formula  case  theory  remark  energy of adsorption, negative when adsorption is favorable [eV]
HNMe2 adsorbed on amorphous SiO2 with 4.1 F per nm²  molecularly adsorbed at 0.69 per nm²  r²SCAN+rVV10  not checked against measurements; one small patch, and a learned potential made the glass; the surface is metastable, as it has a lower form  -0.77